Sn2SiO4 (P2) by r2SCAN+rVV10 => density 5.13 g/cm^3, ΔE vs. competing phases 38 meV/atom, cohesion energy 5.41 eV/atom
Sc2VTe5 (R-3m) by r2SCAN+rVV10 (remark: the magnetic order is undecided) => highest magnetic moment on any atom 1.78 μB, magnetisation μ0M 0.06 T, magnitude of the spin polarisation of the Fermi-level density of states 39 %, min(E_non-FM) − EFM 0.0 meV per magnetic atom
GeTa₂O₆ (C2/c, monoclinic) by r2SCAN meta-GGA => E_form -2.69 eV/atom
(100)-oriented Ag₃BiFe₄O₁₂ surface (Im-3, cubic) by r2SCAN meta-GGA => specific surface energy 1.01 J m-2
RbKS2 (P-62m) by G0W0@HSE06 => lowest direct QP gap from one-shot GW starting from HSE06 4.62 eV, G0W0 offset of the lowest direct gap above the band gap (HSE06 starting point) 0.36 eV
Ba₃Mn₄Zn₄As₄Te₅ (P-4m2, tetragonal) by r2SCAN meta-GGA => net magnetic moment μ 0.00 μ_B/atom
Li₅Cd₂In₂Bi₅ (C2/m, monoclinic) by r2SCAN+rVV10 => cell volume per atom 27.9 Å^3/atom
HfCoSn (P-62m, hexagonal) by r2SCAN meta-GGA => incompressibility 149 GPa
TeO₂ (tellurium dioxide) (P2₁/c, monoclinic), (010) surface by r2SCAN+rVV10 => specific surface energy 0.21 J m-2
CuCoGeO₄ (Imma, orthorhombic) by r2SCAN+U+rVV10 => net magnetic moment μ 0.00 μ_B/atom
C₃₀H₁₀O₂N₁₀S₁₂ (P-1, triclinic) by HSE06+D3 => calculated lowest direct bandgap 1.09 eV, density 1.87 g/cm^3, ΔE vs. competing phases 303 meV/atom
Be₄VO₅ (P3m1, trigonal) by r2SCAN+U => E_form -2.73 eV/atom
CoBeB (Cc) by r2SCAN meta-GGA => net magnetic moment μ 0.00 μ_B/atom
YFeSi (P4/nmm, tetragonal) by PBEsol with the coupling to phonons => linear specific heat coefficient 10.01 mJ/(mol K²)
(10-11)-oriented SrNiPd₄ surface (P-6m2, hexagonal) by r2SCAN meta-GGA => specific surface energy 1.38 J m-2
CuVO₃ (R3c, rhombohedral) by r2SCAN+U => highest magnetic moment on any atom 0.65 μB, magnetisation μ0M 0.00 T
Sn₄GeS₁₀ (R-3m, rhombohedral) by HSE06 hybrid DFT => calculated lowest direct bandgap 1.41 eV
CrGe2 (P4/mmm) by r2SCAN meta-GGA => shear modulus G 68 GPa, modulus of elasticity 169 GPa
NiWSiO₆ (P1, triclinic) by r2SCAN+U => density 5.88 g/cm^3, ΔE vs. competing phases 27 meV/atom
Cu₂PdO₃ (C2/c, monoclinic) by a test of r2SCAN+U's magnetic order (no splitting calculated) (remark: not an altermagnet) => mean AM spin splitting at the HSE06 level 0.000 eV
SrLa₂MnO₆ (P6₃/mmc, hexagonal) by r2SCAN+U => cell volume per atom 16.4 Å^3/atom
HfZr₈Os₃B₁₂ (Pmmm, orthorhombic) by r2SCAN meta-GGA => calculated energy band gap 0.00 eV
H-phase Ti₂AlC by r2SCAN meta-GGA => E_form -0.79 eV/atom
Li8Tl4Bi3Sb (P-3m1) by r2SCAN+rVV10 => E_form -0.41 eV/atom